Calculated properties

Q: What does r2SCAN give for ZrMn6GaGe5 (#187)?
A: The atomic volume is 14 Å³ per atom.